Simulation summary

Within HSE06 hybrid DFT, SiO2/Si(110) interface with a nearby oxygen vacancy (3.5 Å deep in amorphous SiO2 measured from interface 1, site bonded to 2 Si atoms, Fermi level at the VBM of Si, O2 molecules as reservoir) (remark: one site in one model; not converged with the cell's size; not checked against measurements) is found to have a formation energy (charge +2) of 8.05 eV.
The reaction O-[C6H15Si]* + Hf(NMe2)4 → O-Hf(NMe2)3* + [C6H15Si]NMe2 (Hf(NMe2)4 = tetrakis(dimethylamido)hafnium) at a full inhibitor layer of butyl(dimethylamino)dimethylsilane (bound by SiMe2(nBu)(NMe2) + H* → SiC6H15* + C2H7N; 2.1 per nm²), less one molecule per cell, on amorphous SiO2 with 4.1 OH/nm² (supercell area 1.45 nm², p_gas = 10 Pa) was studied in transition-state theory on optB88-vdW//r2SCAN+rVV10 (remark: not checked against measurements; an unconfirmed saddle; one patch of a glass that a learned potential made; the slab has a lower form; with estimated vibrations), where its log10 of the rate constant of the reaction from the adsorbed state in s⁻¹ (250 °C) equals -11.0.
The reaction O-H* + O-Hf(NMe2)3* → (O)2Hf(NMe2)2* + HNMe2 (later ligand exchange; following O-H* + Hf(NMe2)4 → O-Hf(NMe2)3* + HNMe2; the grafted Hf is bonded to two O of the surface) on hydroxylated monoclinic ZrO2(-111), with 4.5 bridging OH per nm² (1.33 nm² cell) was studied in r2SCAN+rVV10 (remark: not checked against measurements; may be largely strain), where its reaction energy (to the separated products) equals 1.23 eV, its reaction energy (to the adsorbed products, before desorption) equals 0.18 eV and its desorption energy of the gaseous product equals 1.05 eV.
Within harmonic transition-state theory on RPBE//rev-vdW-DF2, the reaction RhCl(CO)2* → RhCl(CO)* + CO* on Rh(211) (remark: it probably has a faster way to split) is found to have a log10 of the forward rate constant in s⁻¹ (200 °C) of 12.5, a log10 of the forward rate constant in s⁻¹ (300 °C) of 12.5, a log10 of the forward rate constant in s⁻¹ (400 °C) of 12.5, a log10 of the backward rate constant in s⁻¹ (300 °C, per site at unit coverages) of 7.6 and a log10 of the reaction probability per collision from the gas (300 °C) of 0.0.
Within rev-vdW-DF2, the reaction Al(CH3)3Cl* → Al(CH3)2Cl* + CH3* on Al-terminated Al3Ta(110) (remark: this method missed its lab check; an earlier saddle may be higher) is found to have an activation barrier from the adsorbed reactant of 0.36 eV.
NO adsorption on hydroxylated hexagonal La2O3(0001), OH coverage 10.0 nm⁻² (non-dissociative adsorption, θ = 0.83 nm⁻²) was studied in HSE06-D3//r2SCAN+rVV10 (remark: not checked against measurements; one of several forms of this termination; the surface is metastable, as it has a lower form), where its adsorption energy (negative if bound) equals -0.29 eV.
Within r2SCAN meta-GGA, oxygen vacancy (V_O) close to the interface between amorphous Al2O3 and amorphous In3GaZn2O8 (0.4 Å into the amorphous In3GaZn2O8 from interface 1, total charge 0, reaction: the O vacancy + H2 → 2 H on its cations) (remark: one path at one site in one model; only H's modes are counted; not checked against measurements) is found to have a zero-point correction to the forward barrier (with hydrogen) of -0.114 eV, a zero-point correction to the forward barrier (with deuterium) of -0.080 eV, a zero-point correction to the reverse barrier (with hydrogen) of -0.106 eV, a zero-point correction to the reverse barrier (with deuterium) of -0.075 eV, a zero-point correction to the reaction energy (with hydrogen) of -0.008 eV and a zero-point correction to the reaction energy (with deuterium) of -0.006 eV.
Within r2SCAN + transition-state theory with r2SCAN vibrations, RhSi (Pnma) (0.2 at.% Rh-rich) (remark: this method missed its lab check on diffusion in compounds; a lower path may exist) is found to have a Arrhenius activation energy at 300 °C of the net-transport (not tracer) diffusivity of Rh (along c) of 1.51 eV, a log10 of the net-transport (not tracer) diffusivity of Rh in cm²/s at 100 °C (along c) of -26.5, a log10 of the net-transport (not tracer) diffusivity of Rh in cm²/s at 300 °C (along c) of -19.4, a log10 of the net-transport (not tracer) diffusivity of Rh in cm²/s at 400 °C (along c) of -17.4, a prefactor of the net-transport (not tracer) diffusivity of Rh (along c) of 8e-07 cm²/s and an activation volume of the net-transport (not tracer) diffusivity of Rh (along c) of 0.63 atomic volumes.
A surface Si atom (bonded to 3 Co and 3 Si, and to N of the adsorbate; level with the adsorbate-free surface's top heavy atom) beside intact adsorbed tBuNH2 on bare CoSi2(111), ending in a Si-Co-Si trilayer (coverage 0.91 per nm²) was studied in r2SCAN ΔSCF on r2SCAN+rVV10 geometries (remark: its lab check passed, but had no case like this), where its core-level Si 2p3/2 binding energy (from the Fermi level, calibrated to one measured line) equals 99.50 eV, its core-level Si 2p3/2 binding-energy shift (relative to the substrate's own line) equals 0.11 eV, its initial-state part of the Si 2p3/2 shift (relative to the substrate's own line) equals 0.17 eV and its final-state (screening) part of the Si 2p3/2 shift (relative to the substrate's own line) equals -0.06 eV.
Within r2SCAN-D4//ωB97X-D3(BJ), electron-impact ion-pair formation from gas-phase LaHCl2 giving LaHCl⁺ and Cl⁻ (remark: not checked against measurements) is found to have a thermochemical threshold energy at 0 K of 7.53 eV.
Within LAK on r2SCAN geometries, an In atom (neighbours O at 2.07, 2.12, 2.14 and 2.16 Å; nearest metal Zn at 2.96 Å; 2.42 Å from the defect) at an O vacancy (charge +1; the missing O was bonded to 1 In, 1 Ga and 2 Zn; nearest metals Ga at 1.7 Å, In at 2.4 Å, Zn at 2.4 Å, Zn at 2.9 Å and Zn at 3.4 Å) in amorphous InGaZnO4 quenched at 270 K/ps (remark: not checked against measurements; a learned potential made the glass; the structure isn't a minimum in HSE06; the isotropic part lacks core polarization; this form is never the stable one in HSE06) is found to have an isotropic ¹¹⁵In hyperfine coupling of 234 MHz, a principal ¹¹⁵In hyperfine value (smallest in size) of 211 MHz, a principal ¹¹⁵In hyperfine value (middle in size) of 213 MHz and a principal ¹¹⁵In hyperfine value (largest in size) of 277 MHz.
wurtzite Ga0.75Sc0.25N with O on 12.5% of the anion sites and compensating vacancies on 4.17% of the cation sites (stress-free, one quasi-random Ga34Sc12N42O6 cell, uniform polarization reversal through the layered hexagonal structure) was studied in r2SCAN+rVV10 (remark: not checked against measurements), where its switching barrier equals 235.8 meV per formula unit and its energy of the reversed state relative to the start, with the dopants left in place equals 7.5 meV per formula unit.
the gas-phase dissociative ionization e⁻ + ZrCpH2 → ZrH2 + Cp⁺ + 2 e⁻ was studied in r2SCAN-D4//ωB97X-D3(BJ) (remark: not checked against measurements), where its thermochemical threshold energy at 0 K equals 12.65 eV.
gaseous CFBr (name: bromofluoromethylene) was studied in B2GP-PLYP-D3(BJ)//ωB97X-D3(BJ) (remark: not checked against measurements), where its vertical electron affinity equals 0.85 eV, its adiabatic electron affinity equals 1.36 eV and its anion vertical detachment energy equals 1.93 eV.
a free-standing (001) film of 6 cation layers cut from monoclinic (P21/c) HfO2 (with 1 H2O taken up on each face per 26 Å² cell) was studied in r2SCAN on r2SCAN+rVV10 geometries (remark: the same calculation in r2SCAN+rVV10 missed its lab check), where its surface energy (mean of both faces, relative to the crystal and free H2O at 0 K) equals 0.48 J/m2 and its energy change from the bare film (per H2O taken up, negative if favorable) equals -2.125 eV.
An O atom (bonded to 3 In at 2.09 to 2.12 Å) in amorphous In-Ga-Zn oxide (In:Ga:Zn = 2:1:1) (defect-free, quenched sample 3) was studied in r2SCAN meta-GGA (remark: such values missed their lab check; a learned potential made the glass), where its quadrupole coupling C_Q of ¹⁷O equals 4.53 MHz and its field-gradient asymmetry η equals 0.15.
Within r2SCAN-D4//ωB97X-D3(BJ), the gas-phase ion-pair formation e⁻ + InCl2(NMe3) → InCl(NMe3)⁺ + Cl⁻ + e⁻ (remark: not checked against measurements) is found to have a thermochemical threshold energy at 0 K of 6.63 eV.
the overall reaction MoOCl3(g) + (3/2) CH3OH(g) → Mo(s) + (3/2) HCHO(g) + (1/2) O2(g) + 3 HCl(g) was studied in CCSD(T) with measured sublimation enthalpies, where its reaction enthalpy at 298 K equals 3.27 eV.
the aqueous conversion of [Hf(HO2)2(OH)2(H2O)2] (distorted pentagonal bipyramidal, singlet, ligand bound by 2 O and 1 OH, protonated at O and coordinated O) to [Hf(HO2)2(OH)2(H2O)] (pentagonal bipyramidal, singlet, ligand bound by 2 O and 2 OH, protonated at coordinated O ×2) (balanced by liquid water; ligand, in any protonation state: peroxide) was studied in LC-ωPBE-D3(BJ)/SMD//B3LYP-D4 with no outer waters (remark: not checked against measurements), where its standard Gibbs energy change at 25 °C equals -7.3 kJ/mol.
Within PBE0-D3(BJ)//ωB97X-D3(BJ), the gas-phase dissociative ionization e⁻ + GeMeEt → GeEt⁺ + CH3 + 2 e⁻ (remark: not checked against measurements) is found to have a thermochemical threshold energy at 0 K of 9.49 eV.
The reaction N-H* + MoCl5 → N-MoCl4* + HCl at a full inhibitor layer of benzoic acid (bound by PhCOOH + NH2* → C7H5O2* + NH3; 4.3 per nm²) on a-Si3N4 surface bearing 4.3 NH2 groups and 4.3 NH groups per nm² (A = 1.16 nm² per cell) was studied in rev-vdW-DF2//r2SCAN+rVV10 (remark: not checked against measurements; a higher saddle may lie on the way; an unconfirmed saddle; its edge-sharing tetrahedra may be unusually reactive; one patch of a glass that a learned potential made; the slab has a lower form), where its transition-state energy (relative to the separated reactants) equals 2.03 eV, its activation barrier (from the adsorbed state) equals 2.63 eV and its shift of the transition-state energy by the inhibitor (inhibited less uninhibited surface, each at its best site) equals 2.87 eV.
A Zn atom (bonded to 4 O and 1 H; to 4 O without the defect; 2.17 Å from the defect) at an O vacancy holding one H (charge +1; as H on metal; the missing O was bonded to 1 In and 3 Zn; nearest metals Zn at 1.9 Å, Zn at 2.0 Å, Zn at 2.2 Å, In at 2.4 Å and Zn at 3.0 Å) in indium zinc oxide (amorphous, 1 In per 1 Zn) was studied in LAK on r2SCAN geometries (remark: such values missed their lab check; a learned potential made the glass), where its quadrupole coupling C_Q of ⁶⁷Zn equals -13.8 MHz.
a freestanding (011)-oriented Hf0.5Zr0.5O2 thin film 7 cation layers thick, cut from the ferroelectric orthorhombic Pca2_1 phase (polar axis along c, alternating Hf and Zr planes, clean surfaces) was studied in r2SCAN+rVV10 (remark: not checked against measurements; it may have no barrier to the lower form; only metastable; the k-mesh can miss a band edge), where its ionisation energy (polarization's positive face) equals 4.54 eV, its ionisation energy (polarization's negative face) equals 6.36 eV, its electron affinity (polarization's positive face) equals 1.80 eV, its electron affinity (polarization's negative face) equals 3.62 eV and its calculated band gap (counting any surface states) equals 2.74 eV.
Within transition-state theory with Eckart tunneling on PW6B95-D3(BJ)//ωB97X-D3(BJ), the gas-phase protolysis TiCl4 + HN(CH3)2 → Ti(N(CH3)2)Cl3 + HCl (remark: the same calculation in ωB97M-V missed its lab check on rates) is found to have a log10 of the rate constant in cm³ molecule⁻¹ s⁻¹ (100 °C, high-pressure limit) of -21.1, a log10 of the rate constant in cm³ molecule⁻¹ s⁻¹ (200 °C, high-pressure limit) of -19.6, a log10 of the rate constant in cm³ molecule⁻¹ s⁻¹ (300 °C, high-pressure limit) of -18.6 and a log10 of the rate constant in cm³ molecule⁻¹ s⁻¹ (400 °C, high-pressure limit) of -17.9.
Within PBEsol (partly with r2SCAN force constants) + T-matrix and Boltzmann transport, a Fe-on-Si substitution (Fe_Si) in 3C-SiC (F-43m) (defect conc. 1E20/cm3, q = -1, 5 unpaired e⁻, excl. free-carrier scattering) (remark: the same calculation in r2SCAN missed its lab check on dopants that give free carriers; the defect's scattering is probably a little low; leaves out scattering by the defect's spin or reorientation) is found to have a mean phonon-defect scattering rate from the force-constant change alone (2 THz) of 0.066 ns⁻¹, a mean phonon-defect scattering rate from the force-constant change alone (3 THz) of 0.35 ns⁻¹, a mean phonon-defect scattering rate from the force-constant change alone (4 THz) of 1.2 ns⁻¹, a mean phonon-defect scattering rate from the force-constant change alone (6 THz) of 11 ns⁻¹, a mean phonon-defect scattering rate from the force-constant change alone (8 THz) of 75 ns⁻¹ and a mean phonon-defect scattering rate from the force-constant change alone (12 THz) of 67 ns⁻¹.
Sc on Ir's site at the coherent twin boundary on (111) in Ir (Fm-3m) was studied in r2SCAN meta-GGA (remark: this method missed its lab check; the reference site may not be converged), where its change in the fault energy per 1% of sites (estimated for a dilute random solution) equals -10.3 mJ/m².
one Ga atom on a free-standing octahedral (1T) HfS2 monolayer missing one S atom from its upper face was studied in HSE06+rVV10 on r2SCAN+rVV10 geometries (remark: not checked against measurements), where its barrier to pass through the sheet from where it lands (from above) equals 2.65 eV and its barrier to pass through the sheet from where it lands (from below) equals 2.08 eV.
Within r2SCAN meta-GGA, a Mg-on-Al substitution (Mg_Al) in AlN (defect charge of -1) (remark: such values missed their lab check, which had only other elements) is found to have an initial-state Al 2p binding-energy shift from the perfect crystal (mean over 11 atoms 3.1 Å from the defect's centre) of -0.60 eV.
A free-standing 1.46 nm diameter [111] nanowire of PtAl (P2_13) (98 atoms per unit cell, composition Al49Pt49) was studied in PBEsol on rescaled r2SCAN geometries (remark: this method missed its lab check on elements' work functions), where its work function equals 4.68 eV.
Within RPBE on rescaled r2SCAN geometries, a free-standing 1.06 nm diameter [100] nanowire of Nb (Im-3m) (16 atoms/cell) (remark: not checked against measurements; run without spin, though it may be magnetic) is found to have an excess energy over the bulk crystal (0 K) of 0.875 eV/atom and an excess energy per nominal surface area (0 K) of 2.00 J/m².
the gas-phase dissociation SnCl2(NEt2) → SnCl(NEt2) + Cl was studied in r2SCAN-D4//ωB97X-D3(BJ) (remark: not checked against measurements), where its bond dissociation energy at 0 K equals 2.47 eV.
an R-type MoS2 homobilayer switching from AbA BcB to AbA CaC stacking by interlayer sliding (out-of-plane pressure of 1 GPa, stacking labeled bottom to top, anions in uppercase) was studied in HSE06-D3(BJ) on r2SCAN+rVV10 geometries (remark: not checked against measurements), where its change in the electrostatic potential step (vacuum above minus below) equals 129.6 mV and its switchable 2D polarization (half the magnitude of the change in the vertical dipole per area) equals 0.574 pC/m.